{"formula": "Nb6AlIn2C3", "sg": "Cm, #8", "xc": "BEEF-vdW", "volume [Å³ per atom]": 15.6}
{"formula": "ScInGeAl", "sg": "P-1, #2", "xc": "HISS", "computed band gap [eV]": 0.00}